Computed values

* [Ti(C6H7O7)(OH)(H2O)3]²⁺(aq), distorted octahedral, singlet, ligand bound by 1 alcohol O and 1 carboxyl O, protonated at carboxyl O ×3; ligand, in any protonation state: citrate: B3LYP-D4/C-PCM with no outer waters bond length from Ti to the ligand's alcohol O 1.789 Å, r(Ti–O_carboxyl) 2.130 Å, Ti–O(hydroxo) bond length 1.771 Å, length of the shortest Ti–OH₂ bond 2.038 Å, d_max(Ti–OH2) 2.100 Å
* α-cristobalite SiO2(101) with 4.9 OCH3 per nm², reaction OMe* + aniline → NHPh* + MeOH, 1.63 nm² cell: HSE06-D3(BJ)//r2SCAN+rVV10 (remark: not checked against measurements) reaction energy from the separated reactants to the adsorbed products -0.17 eV, reaction energy to the fully separated products, referenced to the separated reactants 0.15 eV, energy required to desorb the gaseous product 0.32 eV
* Mo(110), with half a layer of O in threefold hollows (2×1), Mo atom (in Cl4Mo; bonded to 4 Cl, and to 2 O of the surface) of reacted MoCl5 (split into Cl4Mo (on Mo and O) and Cl (on Mo)), coverage 0.89 per nm²: r2SCAN ΔSCF on r2SCAN+rVV10 geometries (remark: not checked against measurements; other products may be lower; about the mean of a spin-split line; less sure for a transition metal in a compound) vacuum-referenced Mo 3d5/2 binding-energy shift from Mo bonded to 6 C in gas-phase molybdenum hexacarbonyl (using the adsorbate-free surface's work function) -1.02 eV, initial-state part of the Mo 3d5/2 shift (relative to Mo bonded to 6 C in gaseous hexacarbonylmolybdenum, after adding the adsorbate-free surface's work function) 1.88 eV, final-state (screening) part of the Mo 3d5/2 shift (relative to Mo bonded to 6 C in gaseous hexacarbonylmolybdenum, after adding the adsorbate-free surface's work function) -2.90 eV
* vanadium disilicide [P6222], jump of one matrix silicon atom into an adjacent vacant silicon site, migration path of 2.65 Å, initial-to-final site vector (0.33, -0.35, 0) in crystal coordinates: PBEsol + a wind-force scattering model (remark: the same calculation in r2SCAN missed its lab check; the calculated sign isn't robust; its sign is often wrong in transition metals) electron-wind coefficient K = Z*_wind ρ for current along the jump (negative for a push along the electron flow) -29 uOhm cm